Calculated properties

tetragonal ZrNi2Si2 (zirconium nickel silicide) [I4/mmm, no. 139] ((110)-plane biaxial strain: -0.75%) was studied in PET-OMat-S (machine-learned potential), where its lowest optical-branch frequency at the BZ center (negative for an imaginary mode) equals 159.0 cm⁻¹.
Within PET-MAD-S 1.6 (machine-learned potential), Ca2Ru4Ge2AsP [Amm2] is found to have a G_VRH of 58.53 GPa, a Hill-averaged Young's modulus of 146.5 GPa, a highest zone-center phonon frequency of the computed cell of 370.1 cm⁻¹, an energy of mixing ΔE_mix (reference states: CaRu2GeAs and CaRu2GeP, both in space group I4mm) of 0.714 meV atom⁻¹, a polycrystalline Poisson's ratio ν (Hill average) of 0.251 and an isotropic aggregate VP of 5.027 km s⁻¹.
trigonal Ga5AlAs4Sb2 [P3m1, no. 156] was studied in HSE06, where its calculated band gap equals 0.38 eV.
Within r2SCAN, rhombohedral intermetallic Ti2Nb5 [R-3m, no. 166] is found to have a lowest optical-branch frequency at the BZ center (negative for an imaginary mode) of 57.03 cm⁻¹.